Within ωB97M-V/SMD//B3LYP-D4, OH⁻ attack on a GeH(SiH$_{3}$)F-SiH$_{3}$ cluster representing SiGe with Ge–Si bond rupture in aqueous medium (3 further explicit waters, etchant at 1 mol/L, associative path) (remark: this method missed its lab check; no saddle was found, so a constrained structure stands in for it) is found to have an electronic energy of the second transition state relative to the separated reactants (Ge-O forms and Ge-Si breaks) of 76.3 kJ/mol.